Calculated properties

| Formula | Symmetry | Case | Functional | Remark | Result |
|---|---|---|---|---|---|
| V3CrRu4 | Im-3m | - | AM05 | - | electronic density of states near the Fermi level (within about 0.2 eV) 1.201 states/eV per atom; spin polarization near the Fermi level 31.99 %; maximum local spin moment 2.301 μ_B |
| RhPdO₂ delafossite | - | uniaxially strained by -2% along [112̄0] | revTPSS | - | electronic density of states near the Fermi level (within about 0.2 eV) 0.150 states/eV per atom |
| Pt₃Se₄Te₂ | #156 | uniaxially strained by +0.8% along [112̄0] | rVV10 | - | electronic density of states near the Fermi level (within about 0.2 eV) 0.352 states/eV per atom; strain-induced change in total energy 0.495 meV per atom; uniaxial stress σ (positive in tension) 0.835 GPa |
| LaAuCu₂ | #160 | - | PBEsol+SOC | - | electronic density of states near the Fermi level (within about 0.2 eV) 0.619 states/eV per atom |
| TaNbCo₆ | #225 | biaxially strained by +3% in the (110) plane | vdW-DF3-opt2 | - | electronic density of states near the Fermi level (within about 0.2 eV) 1.020 states/eV per atom; strain-induced change in total energy 30.93 meV per atom; mean in-plane stress σ_∥ (positive = tensile) 14.22 GPa |
| Zr₃TiP₂Te₄ | #6 | - | optB88-vdW | - | electronic density of states near the Fermi level (within about 0.2 eV) 0.438 states/eV per atom |
| HgHf₂Ti | #123 | - | DFT (LDA) | - | electronic density of states near the Fermi level (within about 0.2 eV) 0.865 states/eV per atom; Fermi-surface average of v_F 2.957 10⁵ m/s |
| alpha-Sn | #227 | -3% axial strain along [110] at fixed cross-section | DFT (r2SCAN) | - | electronic density of states near the Fermi level (within about 0.2 eV) 0.031 states/eV per atom; strain-induced change in total energy 8.429 meV per atom; uniaxial stress σ (positive in tension) -2.572 GPa |
| Hf₂RhAl₃ | #166 | - | SCAN | - | electronic density of states near the Fermi level (within about 0.2 eV) 0.695 states/eV per atom |
| VPd₃ | #221 | (111) biaxial strain, ε_∥ = +2.4%, ε_⊥ = 0 | SCAN+rVV10 | not the ground state | electronic density of states near the Fermi level (within about 0.2 eV) 1.195 states/eV per atom; Fermi-surface average of v_F 2.312 10⁵ m/s; spin polarization near the Fermi level 77.58 %; maximum local spin moment 1.657 μ_B; strain-induced change in total energy 21.00 meV per atom; mean in-plane stress σ_∥ (positive = tensile) 9.736 GPa |
| MoPAs | #36 | biaxially strained by -1.5% in the (001) plane | BEEF-vdW | - | electronic density of states near the Fermi level (within about 0.2 eV) 0.170 states/eV per atom; strain-induced change in total energy 7.298 meV per atom; mean in-plane stress σ_∥ (positive = tensile) -4.806 GPa |
| CdRh2Al | Fm-3m | on the lattice of CdRh2In | DFT-PBEsol | - | electronic density of states near the Fermi level (within about 0.2 eV) 0.380 states/eV per atom; Fermi-surface average of v_F 5.973 10⁵ m/s |